Calculated properties

The fluorine interstitial (Fᵢ) in Re (space group P6₃/mmc) (energetically preferred site, F with 4 neighboring Re, referenced to F₂ gas) was studied in r2SCAN+rVV10 on rescaled r2SCAN geometries (remark: not checked against measurements), where its energy of solution ΔE_sol (ZPE not included) equals 1.74 eV and its heat of solution with the ZPE correction calculated in r2SCAN equals 1.80 eV. Within r2SCAN-D4/SMD//B3LYP-D4, H₃PO₄-assisted hydrolysis of the Si–O bond in Si(OH)₃-OGa(OH)₂(H₂O) (gallium silicate cluster model) in aqueous solution (with 3 extra explicit water molecules and 1 M etchant, via an associative route) (remark: this method missed its lab check; B3LYP-D4 and ωB97M-V disagree, so the saddle may be misplaced; the metal has fewer neighbors than in many solids, so may react far more easily than its film; the metal may hold too few waters; forms with a further bridge, which can be much lower, were left out) is found to have an effective activation Gibbs energy at 25 °C (maximum rise above the lowest preceding minimum, reactants included) of 62.9 kJ/mol and a log₁₀(k_TST/s⁻¹) per bond (25 °C, [etchant] = 1 M) of 1.8. the gas-phase protolysis Al(CH₃CH(CH₃)O)(CH₃)F + HF → Al(CH₃CH(CH₃)O)F₂ + CH₄ was studied in r2SCAN-D4//ωB97X-D3(BJ) (remark: the same calculation in ωB97M-V missed its lab check on activation energies), where its activation enthalpy ΔH‡ at 298 K for the singlet pathway from isolated reactants equals -35.1 kJ/mol. TaAl3 (space group I4/mmm) (D022 structure, under a constant hydrostatic pressure of 8 GPa, in tension along [001], other stresses relaxed, stress and strain counted from the hydrostatic state) was studied in r²SCAN (remark: past the first instability in r2SCAN), where its true stress at 17.5% elongation equals 37.7 GPa, its true stress at 20% elongation equals 39.7 GPa, its true stress at 22.5% elongation equals 41.1 GPa, its true stress at 25% elongation equals 41.8 GPa, its true stress at 27.5% elongation equals 42.0 GPa and its true stress at 30% elongation equals 41.8 GPa. One HF molecule in amorphous Si₄₀O₇₀ (SiOₓ, x = 1.75) (at one cell's bottleneck, in a ring of 10 Si and 9 O atoms, centred 1.97 Å from the nearest atom of the undisturbed glass, closest contact H to O 1.49 Å) was studied in r2SCAN on r2SCAN+rVV10 geometries (remark: not checked against measurements; the glass is a bond-switching model), where its ETS − E_gas for permeation (TS: highest point of the easiest path through the glass, gas: free-gas reference state) equals 0.22 eV and its diffusion barrier (highest point on the lowest-barrier path through the glass, relative to the lowest-energy site) equals 0.57 eV. Within DD-PBE0 on HSE06 geometries, Hf on Al's site in theta-Al2O3 (space group C2/m) (charge 0, spin 1/2, on the Al site with 6 O at a mean 1.93 Å, about Cs symmetry) is found to have a total spin population on the Al atoms of 0.21 electrons, a total spin population on the Hf atoms of 0.44 electrons and a total spin population on the O atoms of 0.35 electrons. Within r2SCAN+rVV10, SiH₂I₂ on clean GaAs(110) (coverage 0.74 per nm², reacted: split into SiH2I (on As) and I (on Ga), 1 I-Si bond opened) (remark: this method missed its lab check; other products may be lower) is found to have a reactive adsorption energy from the gas (negative if exothermic) of -1.70 eV. An In atom (bonded to 5 O; 3.15 Å from the defect) at interstitial H (charge +1; as a hydroxyl; nearest metals In at 2.6 Å, In at 2.8 Å, In at 2.9 Å, In at 2.9 Å and In at 3.1 Å) in amorphous In-Zn mixed oxide with a molar In-to-Zn ratio of 5:1 was studied in LAK on r2SCAN geometries (remark: such values missed their lab check, which had only other elements; a learned potential made the glass), where its ¹¹⁵In NQCC (C_Q) equals -191 MHz. A lanthanum-on-zirconium substitution (La_{Zr}) in zircon (ZrSiO₄) (M_tot = 1 μ_B at q = 0, M_tot = 0 μ_B at q = -1) was studied in HSE (remark: depends on the cell's size; such values missed their lab check), where its reorganisation energy λ for q = 0, starting at the q = -1 equilibrium geometry equals 0.62 eV, its Huang–Rhys factor for lattice relaxation after the charge-state change -1 → 0, evaluated in charge state 0 equals 14, its effective phonon energy ħΩ in charge state 0, along the 0/-1 configuration coordinate equals 30 meV and its effective phonon energy ħΩ in charge state -1, along the 0/-1 configuration coordinate equals 35 meV. Within r²SCAN, selenium-doped AlP (F-43m) with a dopant concentration of 3.8×10²⁰ atoms/cm³ (1.56% of the phosphorus replaced) (neutral dopants in a periodic supercell, undoped r2SCAN lattice parameters, without SOC) (remark: the same calculation in HSE06 missed its lab check) is found to have an EF − EV of 2.153 eV, a m*e,opt of 0.385 m_0 and an ωp (unscreened) of 1.17 eV. the reaction MoF5(g) + 17/4 SiH4(g) → MoSi2(s) + 1/4 SiF4(g) + 2 SiF2(g) + 17/2 H2(g) was studied in RPBE//rev-vdW-DF2 (remark: this method missed its lab check, putting depositions too far uphill), where its ΔE_rxn (electronic) equals -3.66 eV, its thermodynamic driving force as ΔG of reaction at 200 °C, each gas at 1 bar equals -6.82 eV, its thermodynamic driving force as ΔG of reaction at 300 °C, each gas at 1 bar equals -7.41 eV and its thermodynamic driving force as ΔG of reaction at 400 °C, each gas at 1 bar equals -8.01 eV. the gas-phase dissociation Fe(C2Me2)(CO)4 → Fe(C2Me2)(CO)3 + CO (C2Me2: 2-butyne) was studied in ωB97M-V//ωB97X-D3(BJ) (remark: not checked against measurements), where its D_0 equals 0.62 eV. A cobalt-on-hafnium substitution (Co_{Hf}) in ordered Hf₀.₅Zr₀.₅O₂ (space group Pc) (polar orthorhombic phase, Hf and Zr in alternate (001) planes, charge -1, spin 2, about C1 symmetry, nucleus: O with 1 Co at 2.01 Å, 1 Hf at 2.02 Å and 1 Zr at 2.13 Å, 2.01 Å from the atom with the most spin) was studied in r2SCAN on HSE06 geometries, where its quadrupolar coupling constant χ of oxygen-17 equals -2.05 MHz and its integrated spin magnetization in the atom's Voronoi volume equals 0.133 electrons. Within B2GP-PLYP-D3(BJ)//ωB97X-D3(BJ), the gas-phase dissociation VCp(OH) → VCp + OH (remark: not checked against measurements) is found to have a D_0 of 5.44 eV. the surface step SiCl₃OC(CH₃)(CHC(CH₃)(O))* → acac* + SiCl₃* on the Ni/Si-terminated NiSi(010) surface (axes b < a < c) (acac: acetylacetonate) was studied in optB88-vdW//rev-vdW-DF2 (remark: not checked against measurements; a lower, chelated state may have been missed), where its energy change of the surface reaction, each species adsorbed on its own equals -0.99 eV. Within PBEsol on HSE06 geometries, an O vacancy with added 2 Cl (charge +2; 1.2 Å into the amorphous InGaZnO4 from the interface; nearest its centre are Cl at 1.0 Å, Cl at 2.0 Å and O at 2.0 Å) in a stack of amorphous Al2O3 on amorphous InGaZnO4 (remark: atoms' shifts narrowly missed their lab check; one small model of the interface; includes a wider rearrangement of the stack) is found to have a defect-induced initial-state ΔEB(O 1s) for one atom at a distance of 3.2 Å from the defect center of 0.16 eV, a defect-induced initial-state ΔEB(O 1s) for one atom at a distance of 3.3 Å from the defect center of 0.46 eV, a defect-induced initial-state ΔEB(Zn 2p) for one atom at a distance of 3.4 Å from the defect center of 0.40 eV, a defect-induced initial-state ΔEB(Al 2p) for one atom at a distance of 3.5 Å from the defect center of 0.26 eV, a defect-induced initial-state ΔEB(O 1s) for one atom at a distance of 3.6 Å from the defect center of -0.19 eV and a defect-induced initial-state ΔEB(O 1s) for one atom at a distance of 3.7 Å from the defect center of 0.19 eV. Within r²SCAN, Mn migration by the vacancy mechanism in IrO2 (space group P42/mnm) (on Ir's site, paired with a vacancy of Ir) (remark: this method missed its lab check; a saddle isn't fully relaxed; a lower path may be missing) is found to have an Ea for diffusion at constant cv of 4.53 eV. Within ωB97M-V/SMD//B3LYP-D4 with 12 explicit outer waters and a learned potential's vibrations, the aqueous conversion of [VO2(C2H5NO2)2(H2O)]⁺ (trigonal bipyramidal, singlet, ligand bound by 2 carboxyl O, protonated at amine N ×2) to [VO(C2H5NO2)2(OH)2(H2O)]⁺ (octahedral, singlet, ligand bound by 2 carboxyl O, protonated at amine N ×2) (balanced by liquid water; ligand, in any protonation state: glycinate) (remark: not checked against measurements; unsure by about 10 kJ/mol) is found to have a standard ΔG at 25 °C of 8.0 kJ/mol. a substrate-free ZrO₂ film with a thickness of 5 cation layers, cut parallel to the (111) plane of the polar Pca21 crystal (polar axis [001], NH occupying surface O sites at a coverage of 2 per 46 Å² on each face) was studied in PBEsol on r2SCAN+rVV10 geometries (remark: not checked against measurements; sensitive to the arrangement of H), where its electron potential energy in vacuum outside the positive polar surface minus that outside the negative one equals -1.16 eV. Within RPBE//r2SCAN+rVV10, a neutral S atom on As's site in bare GaAs(111)B-(2×2) (1.66 nm² supercell) (remark: r2SCAN+rVV10 missed its lab check; includes a rearrangement of the surface; its electronic state is in doubt) is found to have a ΔE_seg from the 5th to the 3rd atomic layer (negative favours segregation) of -0.08 eV. one Pb atom on free-standing monolayer 1T-HfSe2 with one Se vacancy in the upper face (where it lands from above) was studied in r2SCAN+rVV10 (remark: the spin state depends on the k-mesh), where its local magnetic moment on the Pb atom from Hirshfeld partitioning equals 0.01 μB and its net magnetic moment (spin) equals 2 μB. The reaction Si-Si + HCl → Si-Cl + H-Si of one molecule with one Si-Si bond in hydrogenated amorphous silicon, with 10% H (modelled as H12Si108) (mean over 2 typical bonds) was studied in rev-vdW-DF2 on r2SCAN+rVV10 geometries (remark: barely checked against measurements; a learned potential made the glass; probably about 0.2 eV too low, to judge by coupled cluster on molecules; many such bonds gave no path; the molecule may have easier ways to react; at some sites the attacked bond doesn't fully break), where its ETS − E(lowest state of the molecule beside the bond) equals 0.11 eV. Within PBEsol on HSE06 geometries, the nitrogen–fluorine complex (N_{O}–F_{O}) in hexagonal La₂O₃ (charge -1, spin 1/2, on the O site with 6 La at a mean 2.73 Å and the O site with 4 La at a mean 2.39 Å, about Cs symmetry, nucleus: La with 1 N at 2.30 Å and 6 O at 2.38 to 2.83 Å, 6.69 Å from the atom with the most spin) (remark: this charge is never the stable one; the defect's images may have set the spin's place) is found to have an integrated spin magnetization in the atom's Voronoi volume of 0.013 electrons. A substitutional nickel impurity (Ni_{C}) in diamond (C) (charge -1, spin 3/2, about Td symmetry, nucleus: Ni with 4 C at 1.77 Å, part of the defect and with the most spin) was studied in PBEsol on HSE06 geometries (remark: not checked against measurements), where its CQ(⁶¹Ni) equals 0.00 MHz. Within DFT-LDA, europium-doped tetragonal ZrO₂ (space group P42/nmc) with Eu on 6.25% of its cation sites and compensating vacancies on 1.56% of its O sites (unstressed, disorder represented by a single Zr₃₀Eu₂O₆₃ quasirandom cell) (remark: the same calculation in r2SCAN+rVV10 missed its lab check) is found to have a mean static k value at fixed strain of 36.0, a smallest principal component of the clamped static dielectric tensor of 24.4, an intermediate principal static dielectric constant (strain-clamped) of 39.0 and a highest principal component of the static clamped-strain permittivity of 44.6. Within r2SCAN+rVV10, a 6-atom Ta cluster on Pt(111) (unreacted with the surface) (remark: this method missed its lab check; a larger cell may hold a lower, longer shape; rests on an intact structure that is metastable against reacting with the surface; the program warned about an electronic state) is found to have an E(heaped or upright) − E(flat-lying) of 0.40 eV. Within HSE06 ΔSCF on r2SCAN geometries, a Zn atom (with a share of the trapped electrons; neighbours O at 1.97, 2.03 and 2.10 Å; nearest metal Zn at 2.56 Å; 1.56 Å from the defect) at an O vacancy (charge 0; the missing O was bonded to 4 Zn; nearest metals Zn at 1.6 Å, Zn at 1.7 Å, Zn at 1.8 Å, Zn at 2.5 Å and In at 3.0 Å) in amorphous In-Zn oxide (In:Zn = 1:5) (remark: not checked against measurements; a learned potential made the glass; it may ionize in a larger cell) is found to have a ΔBE(Zn 2p) relative to the Zn mean in the defect-free film of -0.01 eV. Within r2SCAN ΔSCF on r2SCAN+rVV10 geometries, a C atom (in a molecule with no bond to the surface; bonded to 3 H and Si; C-Si 1.90 Å) of intact adsorbed SiMe4 on bare a-InGaZnO₄ (0.86 nm⁻² coverage) (remark: not checked against measurements; one small patch, and a learned potential made the glass) is found to have a core-level C 1s binding-energy shift (relative to C bonded to 3 H and Si in gaseous SiMe4) of 0.54 eV, an initial-state part of the C 1s shift (relative to C bonded to 3 H and Si in gaseous SiMe4) of 2.00 eV and a final-state (screening) part of the C 1s shift (relative to C bonded to 3 H and Si in gaseous SiMe4) of -1.46 eV. Within r²SCAN, interstitial H near the SiO₂/Si(001) interface with 1.5% in-plane biaxial tension (distance 5.5 Å into a-SiO₂ from interface 1, bonding: 1 O (charge +1), 1 Si (charge -1), EF = VBM of Si, referenced to H₂ molecules) (remark: one site in one model; its depth differs with its charge; not checked against measurements) is found to have a ΔHf (q = -1) of 2.21 eV. outward diffusion of F at the Al-terminated NiAl(100) surface (the most weakly bound atom of an adsorbed layer of 10.6 F atoms/nm² (7 per cell), with the others left on the surface, from its most stable site 2.15 to 4.3 Å deep to that up to 2.15 Å deep) was studied in rev-vdW-DF2 (remark: not checked against measurements; run without spin, though it may be magnetic; not the effective barrier, as the route passes a lower minimum that would trap the atom), where its transition-state energy relative to the initial state, excluding zero-point energy equals 0.30 eV. An ordered monolayer of the phosphonic acid C6H2F5O3P (R-PO(OH)2 → RPO3H* + ½ H2, R = pentafluorophenyl) on bare Cu(100) was studied in BEEF-vdW on rev-vdW-DF2 geometries (remark: this kind of calculation missed its lab check), where its most stable coverage by energy per molecule (among 2.63, 3.16 and 3.94) equals 3.94 molecules/nm². COOH adsorbed on Mo(110) with a precoverage of 1.7 C₆H₆ nm⁻² (supercell area of 1.75 nm²) was studied in optB88-vdW//rev-vdW-DF2 (remark: the same calculation in rev-vdW-DF2 missed its lab check on clean surfaces; the clean surface's cell may differ in width), where its change in E_ads with respect to the pristine surface (positive = less strongly bound) equals -0.08 eV.